Simulation summary

## a-InGaZnO4, O atom (of a hydroxyl; neighbours Zn at 2.03 Å (which has 4 O), In at 2.19 Å (5 O), Zn at 2.42 Å (5 O); H at 0.977 Å; 0.98 Å from the defect) at interstitial H (charge +1; as a hydroxyl; nearest metals Ga at 2.3 Å, Zn at 2.5 Å, Zn at 2.5 Å, In at 2.6 Å and Zn at 2.7 Å)
HSE06 ΔSCF on r2SCAN geometries results
remark: a learned potential made the glass; without the cell's charged background, about 0.2 eV higher per unit of positive charge
core-level O 1s binding-energy shift (relative to its element's mean in the defect-free film): 1.45 eV

## hydroxylated α-cristobalite SiO2(101) (single silanols, 4.9 OH/nm²), band of the bend of OH bonded to Si (mixed with the motion of the slab's own bonds; the 2nd highest in wavenumber of 3 such; one mode per cell) at the reacting site before the step Hf-O-H* + ZrCl4 → Hf-O-ZrCl3* + HCl (earlier: HfCl4 binds at O-H and loses Cl as HCl, then H2O replaces the grafted group's Cl with OH, releasing HCl (three times)), 1.6 nm² supercell
rev-vdW-DF2 results
remark: not checked against measurements
infrared intensity (per cell, field normal to the surface): 3.4 km/mol

## HfO2(001) (monoclinic, clean surface), ordered monolayer of the sulfonic acid C4H10O3S (R-SO3H → RSO3* + H*, R = butyl, H* on a surface anion)
BEEF-vdW on rev-vdW-DF2 geometries results
remark: not checked against measurements; a small difference, which magnifies errors; at one density or more, includes a rearrangement of the surface
reaction energy per added molecule (on going from 2.53 to 3.79 per nm², negative if favourable): -1.8 eV

## c-silicon, Fe interstitial, charge +1, spin 3/2, about C3v symmetry, nucleus: Si with 4 Si at 2.35 to 2.36 Å, 4.53 Å from the atom with the most spin, mean of 3 alike
HSE results
remark: the isotropic part lacks core polarization
principal ²⁹Si hyperfine value (smallest in size): -1.89 MHz
principal ²⁹Si hyperfine value (middle in size): -1.98 MHz
principal ²⁹Si hyperfine value (largest in size): -2.87 MHz

## *CH3O → *HCHO + *H over Ru(10-11)
rev-vdW-DF2 results
C-H distance in the transition state (breaking bond): 1.43 Å
magnitude of the transition state's imaginary frequency (rigid slab): 809 cm-1
net Bader charge on the adsorbate in the transition state: -0.51 e
zero-point correction to the forward barrier: -0.16 eV